compound, case, functional, remark, ΔE_stack w.r.t. AbbA BaB [meV per unit cell], spacing of the atomic planes bounding the van der Waals gap [Å], electrostatic potential offset between vacuum plateaus (top minus bottom) [mV]
an antiparallel bilayer of H-WTe2 on GaS in AbbA AcA stacking, "sites lettered from the bottom, anions in capitals, strained to a common lattice", r2SCAN+rVV10, not checked against measurements, 71.26, 4.030, -14.3